Computed values

Calculations on the reaction [C2H5O]* + Mo(cht)(CO)3 → [C2H5O]Mo(cht)(CO)2* + CO (Mo(cht)(CO)3 = tricarbonyl(cycloheptatriene)molybdenum) at a full inhibitor layer of ethanol (bound by EtOH → C2H5O* + ½ H2; 6.7 per nm²), less one molecule per cell, on clean W(110) surface (at a gas pressure of 10 Pa, in a 1.48 nm² simulation cell) with transition-state theory on optB88-vdW//r²SCAN+rVV10 (remark: not checked against measurements; from a constrained structure, not a true saddle; other bonds change too; the reference layer relaxed to a lower form; the top is only an upper limit; the top may be a constrained point on the way into the layer; with estimated vibrations) yield a log k (base 10, k in s⁻¹) for the surface reaction from the adsorbed state at 250 °C of -8.2. Calculations on the reaction Si-H* + Hf(MeCp)2Me(OMe) → Si-Hf(MeCp)2(OMe)* + CH4 (Hf(MeCp)2Me(OMe) = methoxo(methyl)bis(methylcyclopentadienyl)hafnium) on α-cristobalite SiO₂(101) slab with 4.9 Si-H terminations per nm² of surface (slab cell with a surface area of 1.63 nm²) with rev-vdW-DF2//r²SCAN+rVV10 (remark: not checked against measurements) yield a reaction energy to the adsorbed products, relative to the separated reactants of -0.95 eV, an overall reaction energy, separated reactants to separated products of -0.80 eV and a desorption energy of the gaseous by-product of 0.15 eV. Calculations on the reaction NiCp2 → C10H9Ni* + H* (by C-H scission; NiCp2 = bis(cyclopentadienyl)nickel) at a full inhibitor layer of aniline (bound by aniline → C6H6N* + ½ H2; 5.4 per nm²) on clean Cu(111) surface (at a gas pressure of 10 Pa, in a 1.48 nm² simulation cell) with transition-state theory on rev-vdW-DF2//r²SCAN+rVV10 (remark: not checked against measurements; a surface atom is drawn up, over an unknown barrier; from a constrained structure, not a true saddle; its electronic state is in doubt; with estimated vibrations) yield an Ea(from adsorbed state, 250 °C) in the Arrhenius rate law of 2.85 eV, a log k (base 10, k in s⁻¹) for the surface reaction from the adsorbed state at 250 °C of -14.3 and a log10 of the reactive sticking coefficient at 250 °C of -28.5. Calculations on the reaction C4H10N* + H2 → BuNH2 + H* at a full inhibitor layer of butylamine (bound by BuNH2 → C4H10N* + ½ H2; 5.6 per nm²) on bare TiN(100) (1.78 nm² cell) with rev-vdW-DF2//r²SCAN+rVV10 (remark: r2SCAN+rVV10 missed its lab check on layers' densities and losses) yield a ΔE‡ (from the adsorbed state) of 0.27 eV, a transition-state energy referenced to the reactants at infinite separation of 0.22 eV, a reaction energy to the adsorbed products, relative to the separated reactants of -0.32 eV, an overall reaction energy, separated reactants to separated products of 1.39 eV, an energy of the separated products relative to the separated reactants, with surface annealing of 1.06 eV and a desorption energy of the gaseous by-product of 1.71 eV. Calculations on H2 adsorbed on a full inhibitor layer of acetic acid (bound by AcOH → C2H3O2* + ½ H2; 7.2 per nm²) on bare Pt(111) (1.67 nm² cell) with optB88-vdW//r²SCAN+rVV10 (remark: r2SCAN+rVV10 missed its lab check on layers' densities and losses; a bond of the adsorbed molecule is much longer than in the gas) yield an energy change on adsorption of the intact molecule (negative if bound) of 0.15 eV. Calculations on the reaction Mo(CO)6 → Mo(CO)5* + CO on aminated monoclinic HfO2(001), with 3.8 bridging NH2 and 3.8 bridging OH per nm² (1.06 nm² cell, gas at 10 Pa) with transition-state theory on r²SCAN+rVV10 (remark: this method missed its lab check on sticking probabilities; the slab has a lower form) yield a log10 of the net rate per site in s⁻¹ at 150 °C, ignoring competing reactions of -8.7, a log10 of the net rate per site in s⁻¹ at 250 °C, ignoring competing reactions of -7.0, a log10 of the net rate per site in s⁻¹ at 350 °C, ignoring competing reactions of -5.9 and a log10 of the net rate per site in s⁻¹ at 450 °C, ignoring competing reactions of -5.0. Calculations on MoCl5 adsorbed on a full inhibitor layer of iodoethane (bound by EtI → C2H5* + I*; 2.6 per nm²) on clean Mo(110) surface (slab cell with a surface area of 1.54 nm²) with transition-state theory on optB88-vdW//r²SCAN+rVV10 (remark: not checked against measurements; the inhibitors move aside, over an unknown barrier; with estimated vibrations) yield an Ea(molecular desorption, 400 °C) in the Arrhenius rate law of 3.84 eV, a log10(k_des/s⁻¹) for molecular desorption at 250 °C of -19.0, a log10(k_des/s⁻¹) for molecular desorption at 400 °C of -10.7 and a log10(k_des/s⁻¹) for molecular desorption at 550 °C of -5.5. Calculations on HfCl4 adsorbed on a full inhibitor layer of aniline (bound by aniline → C6H6N* + H*; 2.7 per nm²), less one molecule per cell, on bare amorphous Al2O3 (1.11 nm² cell) with r²SCAN+rVV10 (remark: one patch of a glass that a learned potential made) yield a smallest separation between an Cl atom of the molecule and an H atom of an inhibitor of 2.45 angstrom, a closest Hf···O contact, Hf of the molecule to O of the surface of 2.16 angstrom, a height of the precursor's Hf relative to the undisturbed layer's topmost non-H atom of -3.1 angstrom and a sum of the Bader net atomic charges over the adsorbed molecule of -0.08 e. Calculations on the reaction Ru(tmm)(CO)3 → Ru(tmm)(CO)2* + CO* (Ru(tmm)(CO)3 = tricarbonyl(trimethylenemethane)ruthenium) at a full inhibitor layer of benzenethiol (bound by PhSH → C6H5S* + ½ H2; 1.9 per nm²) on clean Ru(0001) surface (at a gas pressure of 10 Pa, in a 1.57 nm² simulation cell) with transition-state theory on optB88-vdW//r²SCAN+rVV10 (remark: not checked against measurements; from a constrained structure, not a true saddle; the inhibitors move aside, over an unknown barrier; the product can fall back, so it assumes a further step that takes 1 s; the top may be a constrained point on the way into the layer; with estimated vibrations) yield a log10 of the net rate per site in s⁻¹ at 150 °C, ignoring competing reactions of -8.6, a log10 of the net rate per site in s⁻¹ at 250 °C, ignoring competing reactions of -9.7 and a log10 of the net rate per site in s⁻¹ at 350 °C, ignoring competing reactions of -10.4. Calculations on the initial uptake of MoOCl4 with no inhibitor on bare molybdenum (110) vs. F-terminated amorphous SiO₂ (4.1 F per nm²) (p_precursor = 10 Pa) with transition-state theory on rev-vdW-DF2//r²SCAN+rVV10 (no better than guessing on published processes) (remark: this method missed its lab check on sticking probabilities; first steps on ideal surfaces, not a film's selectivity; one patch of a glass that a learned potential made; the limits are for a further step that takes 1 s or no time; the slab has a lower form; this approach missed its lab check on selectivity; uptake on Mo(110) may be too high; uptake on fluorinated SiO2 is rough) yield a lower limit of the decimal logarithm of the uptake rate on Mo(110) relative to that on fluorine-treated SiO₂ at 250 °C of 11.9, a lower limit of the decimal logarithm of the uptake rate on Mo(110) relative to that on fluorine-treated SiO₂ at 400 °C of 10.3, a lower limit of the decimal logarithm of the uptake rate on Mo(110) relative to that on fluorine-treated SiO₂ at 550 °C of 9.2, an upper estimate of the decadic logarithm of the uptake-rate ratio of Mo(110) to fluorinated SiO₂ at 250 °C of 15.0, an upper estimate of the decadic logarithm of the uptake-rate ratio of Mo(110) to fluorinated SiO₂ at 400 °C of 15.6 and an upper estimate of the decadic logarithm of the uptake-rate ratio of Mo(110) to fluorinated SiO₂ at 550 °C of 16.0. Calculations on methoxo(methyl)bis(methylcyclopentadienyl)hafnium adsorbed on Si(110), with one H on each top Si atom (1.25 nm² cell) with transition-state theory on rev-vdW-DF2//r²SCAN+rVV10 (remark: not checked against measurements) yield a log10(k_des/s⁻¹) for molecular desorption at 150 °C of 12.5. With optB88-vdW//r²SCAN+rVV10, we obtain for the reaction Ru(PhEt)(Et-chd·H)* + H2 → RuH(PhEt)* + Et-chd·H2 on hydroxylated monoclinic ZrO2(-111), with 4.5 bridging OH per nm², carrying the product of O-H* + Ru(PhEt)(Et-chd) → O-Ru(PhEt)(Et-chd·H)* (slab cell with a surface area of 1.33 nm²) (remark: not checked against measurements; a lower path may exist; its electronic state is in doubt; the saddle may be that of another motion) a ΔE‡ (from the adsorbed state) of 1.44 eV and a transition-state energy referenced to the reactants at infinite separation of 1.21 eV.